Relaxed structures from a DFT study of these cases:
- an O vacancy with added F near the interface of SiO2 on the polar faces of 4H-SiC
- an O vacancy near the interface of SiO2 on the polar faces of 4H-SiC

They can include metastable forms and reference structures, such as a clean host or a free molecule. Learned potentials proposed many of the starting structures, and made any amorphous part.

A periodic cell (C91FH8O62Si120, net moment 1 μB), relaxed in r2SCAN:
282
Lattice="11.0972 0 0 -0.4268 11.089 0 -0.8096 0.6209 25.9901" pbc="T T T"
C 4.061 4.634 0.502
C 4.928 1.635 0.639
C 3.172 7.626 0.621
C 7.959 1.04 0.725
C 1.883 2.383 0.749
C 0.97 5.302 0.719
C 6.156 6.863 0.693
C 8.269 9.03 0.684
C 2.315 10.559 0.746
C 10.848 0.111 0.758
C 10.009 3.055 0.78
C 7.032 3.89 0.768
C 9.18 6.067 0.81
C 0.18 8.289 0.791
C 5.302 9.817 0.772
Si 3.622 2.898 1.228
Si 2.753 5.854 1.163
Si 6.594 2.175 1.337
Si 5.738 5.13 1.289
Si 7.851 7.323 1.342
Si 4.877 8.086 1.326
Si 1.893 8.818 1.332
Si 7.03 10.322 1.262
Si 1.458 0.661 1.369
Si 0.603 3.58 1.375
Si 8.734 4.319 1.386
Si -0.227 6.586 1.426
Si 9.979 9.499 1.366
Si 4.031 11.042 1.352
Si 9.63 1.365 1.487
C 2.748 5.844 3.117
C 1.467 0.669 3.249
C 6.592 2.152 3.224
C 3.617 2.9 3.154
C 5.727 5.113 3.187
C 7.873 7.321 3.224
C 4.876 8.073 3.208
C 1.903 8.806 3.221
C 9.997 9.521 3.247
C 7.032 10.313 3.181
C 4.032 11.037 3.23
C 9.6 1.389 3.32
C 0.617 3.61 3.253
C 8.733 4.357 3.256
C -0.223 6.573 3.279
Si 3.183 1.18 3.847
Si 5.307 3.388 3.833
Si 2.338 4.127 3.813
Si 7.436 5.596 3.846
Si 4.446 6.342 3.816
Si 1.495 7.073 3.843
Si 6.59 8.572 3.828
Si 6.168 0.43 3.851
Si 0.208 1.897 3.911
Si 8.296 2.633 3.882
Si 10.443 4.845 3.884
Si 9.58 7.805 3.879
Si 3.604 9.308 3.856
Si 0.617 10.027 3.869
Si 8.724 10.752 3.889
C 6.168 0.42 5.743
C 3.184 1.176 5.748
C 5.31 3.384 5.733
C 2.341 4.128 5.725
C 7.439 5.597 5.736
C 4.451 6.345 5.72
C 1.492 7.076 5.739
C 6.588 8.567 5.727
C 0.199 1.899 5.785
C 8.294 2.634 5.761
C 10.441 4.851 5.762
C 9.583 7.809 5.761
C 3.606 9.306 5.75
C 0.621 10.032 5.763
C 8.722 10.757 5.768
Si 1.482 0.672 6.393
Si 9.577 1.398 6.379
Si 6.582 2.141 6.369
Si 3.611 2.896 6.38
Si 0.638 3.631 6.375
Si 8.725 4.363 6.366
Si 5.727 5.113 6.354
Si 2.76 5.846 6.377
Si -0.218 6.58 6.365
Si 7.863 7.329 6.354
Si 4.882 8.069 6.364
Si 1.906 8.801 6.382
Si 10.01 9.534 6.39
Si 7.013 10.28 6.387
Si 4.035 11.029 6.382
C 9.575 1.397 8.25
C 6.577 2.134 8.25
C 8.728 4.363 8.242
C 5.724 5.116 8.239
C -0.214 6.586 8.24
C 7.861 7.335 8.228
C 1.482 0.677 8.28
C 3.612 2.891 8.28
C 0.643 3.633 8.253
C 2.756 5.846 8.276
C 4.884 8.067 8.258
C 1.907 8.803 8.272
C 10.012 9.54 8.272
C 7.012 10.284 8.277
C 4.033 11.027 8.279
Si 10.037 3.114 8.848
Si 6.991 3.863 8.836
Si 9.161 6.118 8.823
Si 7.868 0.925 8.906
Si 4.881 1.657 8.935
Si 1.908 2.407 8.922
Si 4.031 4.614 8.916
Si 1.049 5.352 8.911
Si 6.163 6.836 8.883
Si 3.186 7.57 8.913
Si 0.198 8.305 8.897
Si 8.296 9.048 8.89
Si 5.305 9.787 8.915
Si 2.331 10.529 8.913
Si -0.66 11.274 8.896
C 10.046 3.1 10.704
C 6.982 3.856 10.69
C 9.162 6.123 10.673
C 7.86 0.934 10.809
C 1.905 2.418 10.832
C 4.035 4.616 10.826
C 1.046 5.349 10.825
C 6.165 6.834 10.783
C 3.188 7.571 10.82
C 0.194 8.302 10.785
C 8.298 9.04 10.779
C 5.306 9.785 10.814
C 2.329 10.531 10.805
C -0.653 11.287 10.78
C 4.875 1.657 10.868
Si 8.733 4.357 11.106
Si 1.473 0.683 11.41
Si 9.578 1.408 11.446
Si 6.601 2.17 11.448
Si 5.769 5.099 11.393
Si -0.262 6.574 11.402
Si 7.884 7.303 11.38
Si 1.893 8.806 11.419
Si 10.007 9.567 11.38
Si 7.035 10.28 11.423
Si 3.598 2.908 11.504
Si 0.594 3.625 11.458
Si 2.759 5.849 11.459
Si 4.898 8.064 11.457
Si 4.026 11.001 11.478
C 8.736 4.356 12.833
C 1.472 0.686 13.274
C 5.813 5.085 13.276
C -0.295 6.554 13.318
C 7.904 7.28 13.281
C 1.88 8.804 13.3
C 10.049 9.551 13.258
C 6.98 10.242 13.319
C 9.589 1.518 13.427
C 6.619 2.174 13.393
C 0.562 3.639 13.419
C 2.775 5.863 13.369
C 4.908 8.046 13.401
C 4.021 10.984 13.414
C 3.582 2.926 13.473
Si 8.721 10.817 13.505
Si 7.632 5.452 13.805
Si 8.351 2.904 13.89
Si 10.191 4.808 13.863
Si 4.544 6.294 13.933
Si 1.416 7.083 13.908
Si 9.587 7.848 13.851
Si 0.624 10.053 13.896
Si 6.175 0.413 13.956
Si 3.162 1.152 13.97
Si 0.225 1.89 14.007
Si 5.349 3.415 13.976
Si 6.644 8.496 13.959
Si 3.559 9.215 14.037
Si 2.242 4.201 14.052
C 8.709 4.432 15.162
H 1.26 7.159 15.357
O 9.524 8.111 15.469
O 0.641 10.217 15.545
O 2.956 1.013 15.6
O 5.523 3.64 15.604
O 4.772 6.157 15.569
O 6.933 8.434 15.605
O 5.76 11.423 15.584
O 0.428 1.664 15.672
O 1.987 4.476 15.675
O 3.334 8.929 15.656
O 8.231 10.575 16.11
Si 1.53 0.542 16.229
H 8.685 4.471 16.249
Si 8.371 8.933 16.239
Si 5.177 4.91 16.541
Si 6.845 11.243 16.752
Si 2.388 5.125 17.114
O 2.436 6.74 17.111
Si 3.099 8.226 17.113
H -0.577 1.823 17.196
O 7.619 1.624 17.311
O 3.869 4.565 17.434
F 4.649 1.876 17.592
O 6.254 5.272 17.692
O 4.573 8.132 17.77
O 8.751 8.732 17.767
O 1.231 11.488 17.829
O 6.274 10.227 17.873
O 10.153 1.587 18.061
O 2.118 9.091 18.07
O 1.488 4.571 18.344
Si 8.686 2.108 18.437
O 8.665 3.722 18.584
Si 5.631 8.955 18.655
O 8.977 6.368 18.805
Si 1.476 10.301 18.934
Si 8.39 7.851 19.049
Si 4.485 2.295 19.098
O 6.772 7.918 19.153
Si 5.839 5.068 19.289
O 2.93 2.581 19.391
O 5.409 3.526 19.498
Si 8.654 4.992 19.588
O 0.057 9.976 19.636
Si 1.841 3.72 19.693
H 4.801 5.988 19.737
O 8.212 1.392 19.802
O 5.037 1.056 19.947
O 4.867 9.498 19.954
O 0.487 3.024 20.234
O 7.173 5.205 20.2
O 2.505 10.652 20.157
O 9.062 8.519 20.342
Si 4.081 10.759 20.559
O 9.713 4.8 20.779
Si -0.99 9.651 20.829
O 2.414 4.668 20.901
Si 8.692 1.118 21.312
O 9.254 10.926 21.334
Si -0.527 3.569 21.381
O 9.558 2.399 21.794
O 1.031 6.685 21.768
O -0.185 9.032 22.087
O 4.508 10.789 22.118
O 7.355 0.937 22.219
Si 1.643 5.248 22.208
O 0.419 4.203 22.556
Si 0.198 7.637 22.776
Si 5.611 11.539 23.048
O 9.955 6.814 23.21
O 2.533 5.531 23.525
O 5.223 1.573 23.844
O 8.833 4.46 24.088
O 1.148 7.906 24.062
O 4.097 3.701 24.215
O 9.789 2.048 24.336
O 5.084 5.986 24.311
O 3.944 8.185 24.261
O 6.687 8.234 24.274
O 2.388 10.114 24.322
O 8.685 10.403 24.321
O 6.122 10.613 24.256
O -0.007 11.227 24.328
O 2.617 1.58 24.357
Si 9.585 5.879 24.47
Si 3.682 5.177 24.614
Si 4.066 2.207 24.749
Si 5.326 7.51 24.816
Si 2.449 8.561 24.765
Si 7.302 9.674 24.819
Si 1.496 11.315 24.894
Si 9.632 11.632 24.888
Si 8.801 3.128 25.045
O 7.453 2.135 25.314
O -0.097 5.664 25.279
O 8.539 6.757 25.352
H 0.992 3.016 25.644
H 6.257 4.501 25.664
H -0.649 8.862 25.685
H 4.46 10.448 25.67

A periodic cell (C91FH8O62Si120, charge -1), relaxed in r2SCAN:
282
Lattice="11.0972 0 0 -0.4268 11.089 0 -0.8096 0.6209 25.9901" pbc="T T T"
C 4.063 4.646 0.493
C 4.938 1.643 0.649
C 3.171 7.633 0.615
C 7.965 1.053 0.735
C 0.977 5.309 0.724
C 6.161 6.874 0.696
C 8.281 9.039 0.7
C 10.855 0.123 0.758
C 1.889 2.392 0.754
C 10.018 3.061 0.783
C 7.035 3.9 0.774
C 9.192 6.079 0.796
C 0.187 8.3 0.796
C 5.306 9.826 0.776
C 2.323 10.572 0.751
Si 3.63 2.909 1.224
Si 2.757 5.863 1.162
Si 6.598 2.186 1.347
Si 5.738 5.141 1.284
Si 7.858 7.332 1.34
Si 4.877 8.095 1.322
Si 1.9 8.829 1.332
Si 7.036 10.332 1.261
Si 1.463 0.671 1.372
Si 0.608 3.589 1.379
Si 8.742 4.329 1.377
Si -0.221 6.596 1.426
Si 9.986 9.511 1.37
Si 4.036 11.053 1.357
Si 9.637 1.375 1.49
C 2.749 5.855 3.122
C 6.593 2.163 3.235
C 3.618 2.91 3.158
C 5.725 5.123 3.19
C 7.875 7.33 3.227
C 4.875 8.084 3.21
C 1.904 8.817 3.226
C 7.031 10.324 3.187
C 4.033 11.047 3.239
C 1.467 0.68 3.256
C 9.6 1.399 3.328
C 0.617 3.62 3.26
C 8.734 4.37 3.255
C -0.223 6.583 3.282
C 9.999 9.533 3.255
Si 5.306 3.399 3.84
Si 2.339 4.137 3.819
Si 7.435 5.606 3.849
Si 4.446 6.353 3.82
Si 1.494 7.084 3.847
Si 6.588 8.583 3.831
Si 6.168 0.441 3.859
Si 3.182 1.191 3.853
Si 0.208 1.907 3.918
Si 8.296 2.646 3.886
Si 10.442 4.856 3.887
Si 9.579 7.816 3.884
Si 3.604 9.318 3.862
Si 0.617 10.038 3.877
Si 8.723 10.762 3.895
C 5.305 3.394 5.743
C 2.336 4.139 5.733
C 7.434 5.609 5.744
C 4.446 6.357 5.727
C 1.485 7.087 5.746
C 6.582 8.579 5.734
C 6.162 0.431 5.753
C 3.177 1.186 5.759
C 0.193 1.91 5.794
C 8.289 2.646 5.768
C 10.435 4.863 5.768
C 9.576 7.82 5.768
C 3.599 9.317 5.759
C 0.613 10.043 5.773
C 8.715 10.768 5.778
Si 1.473 0.682 6.406
Si 9.569 1.409 6.389
Si 6.577 2.152 6.381
Si 3.605 2.906 6.39
Si 0.631 3.643 6.383
Si 8.718 4.375 6.375
Si 5.721 5.125 6.364
Si 2.754 5.858 6.384
Si -0.225 6.592 6.374
Si 7.855 7.342 6.366
Si 4.876 8.081 6.375
Si 1.899 8.812 6.393
Si 10.001 9.545 6.402
Si 7.005 10.291 6.399
Si 4.028 11.04 6.394
C 5.713 5.128 8.248
C -0.226 6.598 8.249
C 7.848 7.35 8.242
C 1.466 0.686 8.295
C 9.562 1.408 8.261
C 6.567 2.143 8.264
C 3.601 2.902 8.289
C 0.631 3.645 8.261
C 8.716 4.375 8.251
C 2.746 5.858 8.283
C 4.873 8.082 8.271
C 1.894 8.814 8.283
C 9.995 9.552 8.286
C 6.998 10.297 8.291
C 4.021 11.037 8.292
Si 6.977 3.874 8.848
Si 9.147 6.132 8.836
Si 7.858 0.934 8.927
Si 1.896 2.418 8.932
Si 10.024 3.124 8.858
Si 4.019 4.625 8.928
Si 1.039 5.364 8.919
Si 6.149 6.849 8.899
Si 3.174 7.583 8.927
Si 0.183 8.319 8.91
Si 8.278 9.065 8.917
Si 5.293 9.802 8.937
Si 2.318 10.54 8.927
Si -0.679 11.284 8.916
Si 4.868 1.667 8.952
C 10.031 3.115 10.717
C 6.964 3.863 10.698
C 9.14 6.139 10.683
C 7.856 0.94 10.837
C 1.889 2.429 10.835
C 4.018 4.626 10.834
C 1.033 5.363 10.827
C 6.144 6.849 10.795
C 3.173 7.585 10.831
C 0.172 8.315 10.797
C 8.268 9.069 10.813
C 5.286 9.804 10.843
C 2.309 10.542 10.814
C -0.688 11.294 10.803
C 4.861 1.665 10.882
Si 8.711 4.373 11.117
Si 1.452 0.695 11.422
Si 5.751 5.11 11.405
Si -0.278 6.581 11.411
Si 7.858 7.32 11.406
Si 1.876 8.817 11.437
Si 9.989 9.564 11.409
Si 9.564 1.445 11.466
Si 6.584 2.177 11.478
Si 3.582 2.916 11.518
Si 0.584 3.641 11.468
Si 2.746 5.862 11.475
Si 4.879 8.08 11.488
Si 6.989 10.306 11.478
Si 3.999 11.016 11.514
C 8.714 4.358 12.839
C 1.449 0.699 13.27
C 5.792 5.098 13.279
C -0.311 6.554 13.308
C 7.873 7.293 13.299
C 1.85 8.812 13.305
C 9.985 9.581 13.27
C 9.555 1.474 13.431
C 6.594 2.192 13.411
C 0.542 3.646 13.413
C 2.762 5.876 13.381
C 4.892 8.077 13.426
C 6.978 10.314 13.376
C 3.984 10.998 13.439
C 3.561 2.934 13.475
Si 7.613 5.458 13.816
Si 8.33 2.899 13.903
Si 10.172 4.812 13.866
Si 4.538 6.32 13.948
Si 1.394 7.091 13.92
Si 9.57 7.838 13.861
Si 0.589 10.067 13.893
Si 8.7 10.802 13.95
Si 3.123 1.165 14.003
Si 0.194 1.893 13.999
Si 5.326 3.432 13.982
Si 6.634 8.551 13.995
Si 6.112 0.464 14.063
Si 2.227 4.205 14.057
Si 3.52 9.229 14.079
C 8.699 4.429 15.163
H 1.219 7.157 15.364
O 9.513 7.971 15.487
O 0.634 10.233 15.522
O 2.887 1.07 15.629
O 0.367 1.68 15.645
O 5.507 3.645 15.608
O 4.824 6.19 15.566
O 6.969 8.59 15.621
O 8.719 10.546 15.575
O 5.892 0.551 15.675
O 1.986 4.455 15.67
O 3.278 8.932 15.68
H 8.68 4.467 16.249
Si 8.471 9.038 16.154
Si 1.452 0.561 16.259
Si 5.205 4.941 16.541
H 10.37 1.738 17.108
Si 2.409 5.112 17.106
O 2.451 6.715 17.059
Si 3.007 8.25 17.166
Si 6.06 0.855 17.287
O 7.394 1.807 17.312
O 3.899 4.571 17.404
O 6.299 5.287 17.667
O 8.756 8.983 17.708
O 4.478 8.203 17.833
O 0.993 11.508 17.832
O 9.953 1.501 17.946
O 5.992 10.458 17.913
O 1.892 8.957 18.087
F 3.238 10.928 18.226
O 1.539 4.524 18.331
Si 8.563 2.159 18.367
O 8.734 3.784 18.454
O 8.928 6.493 18.708
Si 5.53 9.092 18.674
Si 4.685 2.034 18.944
Si 8.387 8.013 18.946
Si 1.664 10.383 18.913
O 6.774 8.101 19.023
O 3.108 2.526 19.129
O 5.569 3.358 19.303
Si 5.924 4.925 19.254
Si 8.734 5.061 19.454
Si 1.997 3.596 19.603
O 0.165 10.078 19.65
O 8.144 1.488 19.784
H 4.861 5.782 19.771
O 7.267 5.143 20.144
O 4.872 9.47 20.087
O 4.99 1.063 20.208
O 0.637 2.906 20.173
O 9.102 8.611 20.248
O 2.449 10.525 20.421
O 9.889 4.816 20.555
Si 4.036 10.706 20.703
O 2.516 4.569 20.844
Si -0.913 9.719 20.753
Si -0.433 3.551 21.223
Si 8.71 1.159 21.256
O 9.279 10.976 21.287
O 9.591 2.457 21.701
O 1.104 6.665 21.708
O -0.202 9.008 22.049
Si 1.71 5.209 22.109
O 7.408 0.955 22.234
O 4.556 10.704 22.254
O 0.467 4.188 22.439
Si 0.241 7.619 22.697
Si 5.666 11.548 23.063
O 10.016 6.769 23.172
O 2.569 5.491 23.464
O 5.27 1.594 23.853
O 1.177 7.888 24.01
O 8.839 4.477 24.106
O 4.146 3.71 24.243
O 9.771 2.047 24.317
O 5.097 6.004 24.311
O 3.95 8.196 24.268
O 6.693 8.258 24.284
O 2.385 10.117 24.333
O 8.734 10.376 24.341
O 6.189 10.679 24.321
O 0.013 11.267 24.33
O 2.652 1.59 24.365
Si 9.62 5.888 24.453
Si 3.693 5.186 24.586
Si 4.106 2.21 24.749
Si 2.445 8.56 24.744
Si 5.332 7.528 24.815
Si 7.333 9.684 24.833
Si 1.513 11.332 24.893
Si 9.643 11.641 24.878
Si 8.805 3.136 25.042
O 7.455 2.157 25.331
O -0.075 5.661 25.286
O 8.588 6.792 25.34
H 0.996 3.025 25.649
H 6.253 4.504 25.669
H -0.645 8.874 25.691
H 4.464 10.46 25.673

A periodic cell (C91FH8O62Si120, charge +1), relaxed in HSE06:
282
Lattice="11.0972 0 0 -0.4268 11.089 0 -0.8096 0.6209 25.9901" pbc="T T T"
C 4.059 4.637 0.515
C 3.167 7.626 0.637
C 7.963 1.048 0.742
C 4.933 1.638 0.661
C 0.97 5.302 0.734
C 6.154 6.865 0.713
C 8.271 9.035 0.708
C 10.85 0.116 0.779
C 1.887 2.383 0.772
C 10.014 3.055 0.802
C 7.032 3.893 0.789
C 9.183 6.07 0.815
C 0.181 8.292 0.814
C 5.305 9.82 0.79
C 2.318 10.562 0.77
Si 3.625 2.9 1.247
Si 2.75 5.854 1.183
Si 5.736 5.132 1.306
Si 4.875 8.089 1.343
Si 7.033 10.33 1.285
Si 1.459 0.664 1.393
Si 6.598 2.179 1.363
Si 0.607 3.581 1.398
Si 8.736 4.322 1.402
Si -0.227 6.586 1.447
Si 7.853 7.324 1.357
Si 1.893 8.82 1.354
Si 9.98 9.502 1.387
Si 4.034 11.045 1.373
Si 9.632 1.367 1.511
C 2.75 5.844 3.132
C 6.594 2.152 3.245
C 3.62 2.9 3.171
C 5.726 5.113 3.203
C 7.875 7.321 3.239
C 4.876 8.074 3.224
C 1.904 8.806 3.239
C 7.033 10.314 3.199
C 4.034 11.038 3.249
C 1.468 0.669 3.27
C 9.601 1.389 3.343
C 0.619 3.61 3.273
C 8.735 4.359 3.272
C -0.223 6.573 3.297
C 9.998 9.523 3.266
Si 5.309 3.389 3.848
Si 2.341 4.127 3.827
Si 4.447 6.343 3.828
Si 6.59 8.573 3.839
Si 6.17 0.43 3.867
Si 3.184 1.18 3.862
Si 0.21 1.897 3.927
Si 8.297 2.635 3.896
Si 10.444 4.845 3.898
Si 7.436 5.596 3.859
Si 1.496 7.073 3.856
Si 9.58 7.805 3.893
Si 3.605 9.308 3.87
Si 0.617 10.027 3.885
Si 8.725 10.751 3.905
C 5.312 3.381 5.747
C 2.343 4.126 5.737
C 7.44 5.597 5.749
C 4.452 6.344 5.731
C 6.588 8.566 5.738
C 6.168 0.417 5.758
C 3.183 1.174 5.763
C 0.2 1.898 5.8
C 8.295 2.633 5.775
C 10.442 4.85 5.775
C 1.493 7.074 5.75
C 9.583 7.808 5.774
C 3.606 9.305 5.763
C 0.62 10.03 5.778
C 8.722 10.755 5.784
Si 1.481 0.669 6.404
Si 9.578 1.396 6.386
Si 6.584 2.138 6.377
Si 3.612 2.893 6.387
Si 0.64 3.629 6.381
Si 8.726 4.362 6.373
Si 5.728 5.112 6.36
Si 2.762 5.845 6.382
Si -0.217 6.579 6.371
Si 7.863 7.329 6.362
Si 4.883 8.068 6.37
Si 1.906 8.799 6.389
Si 10.009 9.532 6.399
Si 7.013 10.278 6.396
Si 4.035 11.027 6.39
C 5.724 5.113 8.244
C -0.213 6.584 8.247
C 7.86 7.334 8.238
C 1.478 0.671 8.294
C 9.576 1.392 8.259
C 6.579 2.128 8.261
C 3.612 2.887 8.286
C 0.644 3.629 8.259
C 8.729 4.359 8.252
C 2.758 5.843 8.281
C 4.885 8.065 8.266
C 1.906 8.798 8.281
C 10.01 9.537 8.285
C 7.012 10.281 8.289
C 4.033 11.022 8.288
Si 10.039 3.107 8.845
Si 6.989 3.859 8.832
Si 9.161 6.117 8.822
Si 7.873 0.919 8.911
Si 4.881 1.653 8.935
Si 1.909 2.402 8.921
Si 4.032 4.61 8.914
Si 1.051 5.348 8.907
Si 6.162 6.833 8.885
Si 3.187 7.567 8.912
Si 0.196 8.302 8.899
Si 8.295 9.047 8.9
Si 5.306 9.785 8.917
Si 2.33 10.524 8.913
Si -0.665 11.267 8.906
C 10.05 3.094 10.708
C 6.98 3.849 10.685
C 9.16 6.123 10.672
C 7.876 0.923 10.824
C 1.906 2.41 10.83
C 4.036 4.609 10.823
C 1.049 5.343 10.818
C 6.163 6.831 10.785
C 3.19 7.568 10.82
C 0.191 8.296 10.791
C 8.294 9.046 10.797
C 5.306 9.784 10.825
C 2.325 10.525 10.805
C -0.669 11.275 10.8
C 4.878 1.65 10.867
Si 8.731 4.356 11.085
Si 1.47 0.676 11.405
Si 9.586 1.427 11.445
Si 6.604 2.166 11.44
Si 0.601 3.623 11.449
Si 5.769 5.093 11.384
Si 2.761 5.843 11.445
Si -0.26 6.562 11.391
Si 7.88 7.299 11.383
Si 1.894 8.799 11.413
Si 10.011 9.543 11.391
Si 7.018 10.279 11.428
Si 3.599 2.901 11.491
Si 4.898 8.06 11.456
Si 4.018 10.998 11.47
C 8.736 4.339 12.811
C 1.475 0.677 13.269
C 5.815 5.08 13.271
C -0.289 6.531 13.295
C 7.897 7.269 13.284
C 1.874 8.794 13.292
C 10.012 9.558 13.266
C 7.017 10.278 13.324
C 9.581 1.453 13.428
C 6.618 2.177 13.381
C 0.561 3.626 13.407
C 2.78 5.857 13.353
C 4.914 8.053 13.404
C 4.016 10.978 13.405
C 3.58 2.92 13.459
Si 10.191 4.792 13.838
Si 7.637 5.436 13.787
Si 9.594 7.812 13.84
Si 6.168 0.427 13.925
Si 8.357 2.882 13.864
Si 4.547 6.296 13.909
Si 1.417 7.068 13.887
Si 0.615 10.044 13.879
Si 8.727 10.777 13.92
Si 3.158 1.149 13.956
Si 0.222 1.875 13.985
Si 5.343 3.414 13.951
Si 2.245 4.193 14.027
Si 6.658 8.523 13.952
Si 3.55 9.209 14.025
C 8.718 4.404 15.128
H 1.261 7.137 15.336
O 4.77 6.156 15.547
O 9.537 7.944 15.475
O 0.669 10.212 15.529
O 6.062 0.44 15.576
O 2.962 1.029 15.6
O 5.498 3.613 15.596
O 6.98 8.572 15.591
O 8.713 10.521 15.559
O 0.427 1.66 15.653
O 2.006 4.468 15.653
O 3.322 8.94 15.653
Si 8.484 9.001 16.11
Si 1.525 0.543 16.206
H 8.704 4.448 16.213
Si 5.175 4.914 16.501
H 10.384 1.778 17.035
Si 6.331 0.681 17.095
Si 2.399 5.123 17.08
O 2.427 6.736 17.095
Si 3.052 8.233 17.097
O 7.395 1.803 17.399
O 3.882 4.559 17.415
O 6.266 5.281 17.636
F 4.881 1.557 17.656
O 8.721 8.967 17.686
O 4.511 8.159 17.789
O 1.237 11.498 17.813
O 9.987 1.541 17.886
O 5.941 10.427 17.935
O 2.074 9.091 18.064
O 1.505 4.567 18.312
Si 8.629 2.179 18.41
O 8.724 3.794 18.516
O 8.95 6.498 18.713
Si 5.527 9.012 18.673
Si 8.387 8.004 18.93
Si 1.456 10.314 18.925
O 6.769 8.064 19.033
Si 4.529 2.279 19.219
Si 5.891 5.064 19.226
O 2.986 2.605 19.298
O 5.523 3.475 19.379
Si 8.708 5.093 19.492
Si 1.855 3.734 19.657
H 4.811 5.909 19.72
O 0.053 10.027 19.651
O 8.207 1.464 19.788
O 4.816 9.459 20.035
O 5.031 1.044 20.056
O 7.221 5.236 20.12
O 2.5 10.676 20.141
O 0.516 3.012 20.188
O 9.024 8.622 20.259
Si 4.043 10.722 20.647
O 9.792 4.865 20.653
Si 10.087 9.694 20.826
O 2.438 4.662 20.868
Si 8.687 1.173 21.303
Si -0.512 3.611 21.311
O 9.256 10.988 21.328
O 9.542 2.478 21.745
O 1.055 6.698 21.756
O -0.237 9.005 22.062
O 7.34 0.965 22.192
Si 1.666 5.259 22.184
O 4.498 10.784 22.182
O 0.434 4.218 22.488
Si 0.199 7.63 22.77
Si 5.628 11.561 23.076
O 9.978 6.785 23.22
O 2.55 5.514 23.504
O 5.235 1.597 23.853
O 1.155 7.92 24.043
O 8.843 4.459 24.122
O 4.098 3.704 24.233
O 9.761 2.034 24.334
O 5.078 5.996 24.326
O 3.937 8.188 24.282
O 6.676 8.249 24.301
O 2.379 10.117 24.344
O 6.158 10.64 24.266
O -0.001 11.25 24.35
O 2.635 1.576 24.376
O 8.703 10.391 24.351
Si 9.593 5.877 24.497
Si 3.683 5.181 24.626
Si 4.075 2.213 24.774
Si 5.318 7.517 24.84
Si 2.443 8.565 24.781
Si 7.312 9.678 24.846
Si 1.499 11.322 24.921
Si 9.633 11.633 24.911
Si 8.803 3.123 25.072
O -0.094 5.676 25.31
O 7.455 2.139 25.355
O 8.552 6.761 25.372
H 0.995 3.012 25.669
H 6.255 4.502 25.685
H -0.648 8.867 25.71
H 4.465 10.451 25.688
